Calculations on AuCuIn4 (space group I422, no. 97) with r2SCAN yield a lattice constant a of 6.782 Å, a cell parameter along the c axis of 5.465 Å, a theoretical density of 9.511 g/cc, a ⟨dNN⟩ of 2.844 Å and a mean interatomic distance between gold and its 10 nearest neighbouring atoms of 2.867 Å.

Calculations on NiFe (space group Pmma) with PET-OMat-S (machine-learned potential) yield a formation energy of -0.03 eV per atom.

With SCAN, we obtain for Au substituting for Ag in Ag (space group Fm-3m) (1 in 27) (remark: doubtful) an average DOS within approximately ±0.4 eV of the Fermi level of 0.262 states/eV per atom.

Calculations on neutral antisite Ga on the In sublattice in ordered In0.5Ga0.5AlO3 (space group R3, no. 146) (supercell size: 40 atoms, reference: pure elements) with PBEsol yield an energy of formation of -0.74 eV.

With PBEsol, we obtain for NbO10Sb3 (space group Cm, no. 8) a formation energy of -1.58 eV per atom.

With rigid-ion Morse (force field), we obtain for the (001) surface of rutile SnO2 (space group P42/mnm) (6.5 Å film) a specific surface energy of 2.42 J m-2.

Calculations on Si2COS (space group Cc) with GW (G0W0 from PBE) yield a calculated bandgap of 3.96 eV.

Calculations on the (110) surface of Au5Ag (space group C2/m) (10.9 Å film) with PBEsol yield an average DOS within approximately ±0.2 eV of the Fermi level of 0.303 states/eV per atom.